compound, space group, case, theory, remark, result
metaarsenic acid, "P21/c, no. 14", -, hybrid DFT (HSE06), -, V/N 13.5 Å3/atom
titanium aluminum carbide 312 MAX phase, -, -, DFT-PBEsol, -, "ρel-ph (T = 300 K, lowest-resistivity direction) 11.84 μΩ cm; ρ_max/ρ_min over crystal directions 5.20; ρph(77 K) from Ziman's resistivity formula 1.00 μΩ cm; temperature coefficient of the phonon-limited resistivity at room temperature 0.458 % per K; Drude scattering time τ at room temperature 27.7 fs; unscreened plasma energy ħω_p calculated with the PBEsol functional 3.30 eV"
Sr2Ti3O8 (strontium titanium oxide), "C2/m, no. 12", -, "AMSET without the carriers' screening of phonons (r2SCAN's bands fitted to HSE06's, with spin-orbit coupling)", -, "hole mobility at 900 K (AMSET) 0.0 cm²/(V s); maximum p-type power factor at 900 K from AMSET 1.9 μW/(cm K²); p-type Seebeck coefficient S (10¹⁹ cm⁻³, 900 K, AMSET) 619 μV/K; figure of merit zT at 900 K and optimal hole doping, using an assumed value of κl 0.16; AMSET hole mobility along the second-best axis at 900 K 0.0 cm²/(V s); hole POP scattering rate at 900 K (undoped crystal) 1104.5 per ps"
Cu2CdSiTeS3, "Cm, no. 8", -, DFT (r2SCAN), -, "lattice thermal conductivity κa at room temperature from r2SCAN BTE calculations 3.83 W/m·K; component of the lattice thermal conductivity tensor along b at room temperature (DFT-r2SCAN, BTE) 3.37 W/m·K; r2SCAN BTE lattice thermal conductivity along c at room temperature 3.38 W/m·K; phonon mean-free-path at a normalised accumulated thermal conductivity of 0.5 at room temperature (Peierls–Boltzmann equation, r²SCAN) 147.0 nm; mean κ_lat at room temperature with no phonon–isotope scattering (r2SCAN phonon BTE) 3.47 W/m·K; r2SCAN BTE 4ph share of heat-carrying phonon scattering at room temperature 14.1 %"
KCuZrSe3, Cmcm, -, hybrid DFT (HSE06), -, "lattice contribution to the a-axis thermal conductivity at room temperature (HSE06 + BTE) 1.96 W/m·K; b-axis lattice thermal conductivity at room temperature (HSE06, phonon BTE) 0.44 W/m·K; HSE06 κph(300 K) along the crystallographic c axis from the Peierls–Boltzmann equation 1.71 W/m·K; cutoff MFP giving half of the total lattice thermal conductivity at room temperature by the BTE with the HSE06 hybrid functional 7.9 nm; directionally averaged lattice thermal conductivity κL of the isotopically pure crystal at room temperature from the HSE06 phonon BTE 1.38 W/m·K; Γ_4ph/Γ_total of heat-carrying modes (300 K, BTE, HSE06) 16.8 %"
ordered Sn0.5Si0.5O2, "I-4, no. 82", -, DFT (r2SCAN), -, ε∞ (r2SCAN) 2.46
Y5Ga3, P63/mcm, -, DFT (r2SCAN), -, enthalpy of formation -0.58 eV atom⁻¹
BaTe4O9, C2/c, start: r²SCAN, G0W0 from r2SCAN, -, minimum direct band gap Eg (G0W0 on r2SCAN) 5.07 eV; lowest direct bandgap relative to the fundamental bandgap (one-shot GW from r2SCAN) 0.11 eV
Sr-Ni-Sn compound SrNiSn2, "Cmcm, no. 63", -, "r2SCAN, for the best-conducting or the mean polarisation", above a zero of ε1 at 1.91 eV that is too damped to count, ħω_p of the lowest plasmon (most conductive polarisation or polarisation average) 12.47 eV
rhombohedral Al4C3, R-3m, "temperature: 300, grain: 1", Boltzmann equation in r2SCAN, -, "Tr(κL)/3 at room temperature from DFT (r2SCAN) and the Boltzmann transport equation 28.43 W/m·K; lowest principal lattice thermal conductivity at room temperature from the phonon Boltzmann equation with r2SCAN force constants 28.26 W/m·K; κL,max/κL,min at room temperature (r2SCAN, BTE) 1.01; r2SCAN BTE mode-averaged phonon linewidth normalized by frequency at room temperature 1.21 %; wave-like tunneling fraction of the lattice thermal conductivity at room temperature from the Boltzmann transport equation with r2SCAN 1.19 %; r2SCAN-BTE mean phonon thermal conductivity κph at room temperature with 1 nm grains 1.91 W/m·K"
CdBe4Te5 (cadmium beryllium telluride), "I-4, no. 82", -, HSEsol, -, enthalpy of formation -0.48 eV atom⁻¹
Sr3Sc4O9 (strontium scandium oxide), "R3, no. 146", -, r2SCANh, -, net magnetic moment μ 0.00 Bohr magnetons per atom
Cr-Ir compound CrIr3, "P-6m2, no. 187", -, DFT (r2SCAN), -, net magnetic moment μ 0.00 Bohr magnetons per atom
TaNiGe (tantalum nickel germanide), "Pnma, no. 62", "(0 1 3) face, no spin", DFT (r2SCAN), -, surface formation energy 2.20 J/m^2
Co-Zn-Ga compound Co2ZnGa, "I4/mmm, no. 139", -, DFT (r2SCAN), -, enthalpy of formation -0.07 eV atom⁻¹
Sr2Ni3Ge5, Ibam, -, "r2SCAN, from the optical spectrum", -, free-carrier plasma frequency ωp 3.62 eV
A-type Pr2O3, P-3m1, -, "derived from HSE06, and from the Bethe-Salpeter equation (on r2SCAN's bands, from G0W0's gap), with any spin-orbit correction", -, "optical gap (first bright exciton, SOC-corrected) 5.62 eV"
TbCoSi3, I4mm, -, DFT (r2SCAN), -, crystallographic density Dx 6.48 g cm⁻³; energy relative to the most stable decomposition products -7 meV atom⁻¹; Fermi-level density of states 0.29 per eV per atom
Fe-Co compound Fe8Co, "R-3, no. 148", -, DFT (r2SCAN), -, max. atomic moment 2.82 Bohr magnetons; magnetisation μ0M 2.56 T; modulus of the electron spin polarization P(EF) 64 %; magnetic energy difference ΔE = E_other − EFM (lowest-energy other order) 279 meV per magnetic atom
KYGe2O6, "C2/c, no. 15", -, DFT (r2SCAN), -, theoretical Kane energy at the minimum direct band gap 0.31 eV
Ba7Ir6O19 (barium iridium oxide), "C2/m, no. 12", -, DFT (r2SCAN), -, compression modulus 113 GPa
tin selenohypodiphosphate, "P21/c, no. 14", "temperature: 600, bands: hse06, carriers: electrons, doping: 19", r2SCAN's bands fitted to HSE06's (with spin-orbit coupling), -, bandgap of the input band structure (HSE06 with SOC) 1.67 eV
Hf-Zn compound Hf3Zn5, "Cmmm, no. 65", -, r2SCAN+rVV10, -, V/N 16.7 Å3/atom
CsInS2 (cesium indium sulfide), "C2/c, no. 15", -, "a photodiode's simulation (drift-diffusion, with HSE06's gap and AMSET on r2SCAN's bands)", -, bandwidth-efficiency product 0.00 GHz; QE at 580 nm 0.00 %
InSb2Se4, "R-3m, no. 166", -, "r2SCAN+rVV10, with independent particles", -, "film extinction coefficient at 193 nm 1.59; n (film, λ = 193 nm) 1.05"
Pd-Au compound Pd4Au3, "Immm, no. 71", (0 1 5) face, DFT (r2SCAN), -, surface formation energy 1.37 J/m^2
rock-salt barium telluride, "Fm-3m, no. 225", "temperature: 300, mass of: Ba, mass: 300.0", "Boltzmann equation in r2SCAN, with Ba's mass set to 300", -, "Tr(κph)/3 at room temperature from the phonon Boltzmann equation at the r2SCAN level, with one atomic species assigned a different mass 4.26 W/m·K; largest principal value of the r2SCAN BTE lattice thermal conductivity tensor at room temperature with the mass of one element artificially altered 4.26 W/m·K; lowest directional κL at room temperature (r2SCAN, phonon BTE, mass of one element altered) 4.26 W/m·K; lattice thermal conductivity anisotropy κ_max/κ_min at room temperature with one element's mass changed (BTE, r2SCAN) 1.00; isotopically pure average lattice thermal conductivity at room temperature (r2SCAN, BTE, one element's mass changed) 4.30 W/m·K; average frequency-normalised phonon broadening at room temperature from Boltzmann transport in r2SCAN with a modified mass for one element 1.20 %"
Hf-Mo-Cr compound Hf2MoCr3, "R-3m, no. 166", -, optB88-vdW, -, net magnetic moment μ 0.00 Bohr magnetons per atom
AgHfF6 (silver hafnium fluoride), "C2/m, no. 12", -, DFT (r2SCAN), -, enthalpy of formation -2.97 eV atom⁻¹
Ba-Zn-In compound BaZnIn, "C2/m, no. 12", -, DFT (r2SCAN), -, enthalpy of formation -0.41 eV atom⁻¹
Ta-W compound Ta7W, "R-3m, no. 166", (11-23) face, r2SCAN+rVV10, -, work function 4.28 eV
Pt-Sn-Bi compound Pt2SnBi3, "Pm, no. 6", -, r2SCAN+rVV10, -, spectral width of the hyperbolic region 0.00 eV; C* value in CIELAB colour space 2; L* 82.3; color coordinate a* 0.00; CIE b* -2; minimum plasma energy over polarizations 3.33 eV